Calculated properties

Q: What does r2SCAN+rVV10 give for the band of the twist of CH2 bonded to C and N (mixed with the twist of CH2 bonded to two C; rock of CH2 bonded to C and N; the lower in wavenumber of 2 such; one mode per cell) at the reacting site after the step O-H* + SiMe3(NC4H8) → O-SiMe2(NC4H8)* + CH4 on amorphous SiO2 surface carrying 4.1 × 10¹⁴ OH/cm² (cell area 1.5 nm²) (remark: such values missed their lab check in r2SCAN+rVV10; one small patch, and a learned potential made the glass; the product may have lower forms)?
A: The harmonic vibrational wavenumber ν̃ is 1201 cm^-1.